Rb2TiCl4Br2 (I4/mmm) (biaxial ε_∥ = +2.4%, (001) plane) was studied in SCAN0, where its theoretical band-gap energy equals 4.01 eV.